DFT results

monoclinic PdNi3Ge4 in Cc
functional: r2SCAN+rVV10
remark: doubtful: it includes the strain energy of another functional's geometry
ΔH_mix relative to NiGe (Pnma) and PdGe (Pnma): 27.66 meV atom⁻¹